Crystal, Space group, System, Theory, Remark, "Near-Fermi-level density of states (DOS, window half-width ≈ 0.2 eV) [states/eV per atom]"
SrPtIn (010), "Pnma, #62", 4.5 Å thin film, PBEsol, doubtful, 0.372